DFT results

When a neutral P self-interstitial (P_i) in triclinic Al6PAsSb4 [P1] (48-atom cell) is calculated with HSE06+SOC, the calculated widest gap near the Fermi level is 1.006 eV, the calculated gap between filled and empty levels is 1.006 eV, the net spin moment of the cell is 0.995 μB, the largest spin moment on one atom is 0.283 μB and the largest orbital moment on one atom, in size is 0.002 μB.

When monoclinic Mg3Cd2HgS6 [Cm] is calculated with MGGAC, the calculated widest gap near the Fermi level is 2.577 eV and the calculated gap between filled and empty levels is 2.577 eV.

We ran HSE06 on F at the O position (F_O) (6-fold site) in tetragonal BaNi2Sn2O7 [I4/mmm] (1 in 14) (remark: not the ground state; doubtful: the moment doesn't fit the electron count, so bands are partly filled on this k-mesh) and found that its calculated widest gap near the Fermi level is 1.539 eV, its calculated gap between filled and empty levels is 0.000 eV, its net spin moment of the cell is 7.75 μB and its largest spin moment on one atom is 1.702 μB.

We ran HSEsol on trigonal ordered Cd0.625Zn0.375Se [P3m1] and found that its calculated widest gap near the Fermi level is 1.508 eV and its calculated gap between filled and empty levels is 1.508 eV.

When cubic LuF3 [Pm-3m] is calculated with r²SCAN0, the calculated widest gap near the Fermi level is 10.12 eV and the calculated gap between filled and empty levels is 10.12 eV.

When Sn at the Al position (Sn_Al) (site 6 of 6) in monoclinic Al2O3 [Pm] (1 in 12) is calculated with HSE06 (remark: doubtful: a hybrid seldom loses a moment, so this one has probably kept a false state from its start), the calculated widest gap near the Fermi level is 3.916 eV, the calculated gap between filled and empty levels is 0.000 eV, the net spin moment of the cell is 0.000 μB and the largest spin moment on one atom is 0.000 μB. Experiment gives undoped Al2O3 (phase not stated) a band gap of 8.8 eV (direct).

When Cl substituting for Te (site 1 of 5) in Ga7Te10 [R32] (1 in 20) is calculated with PBEsol, the calculated widest gap near the Fermi level is 0.729 eV and the calculated gap between filled and empty levels is 0.000 eV.

When rhombohedral SrNi2As2O8 [R-3] is calculated with PBEsol, the calculated widest gap near the Fermi level is 1.071 eV and the calculated gap between filled and empty levels is 1.071 eV.